Q: What does r²SCAN+rVV10 give for the reaction Ru(tmm)(CO)3 → Ru(tmm)(CO)2* + CO (Ru(tmm)(CO)3 = tricarbonyl(trimethylenemethane)ruthenium) on AlN(0001) slab in which three of every four top aluminum atoms carry NH2 and the fourth carries NH3 (1.00 nm² supercell) (remark: the polar slab has an unscreened field)?
A: The length of the new Ru-N bond in the product is 2.45 Å.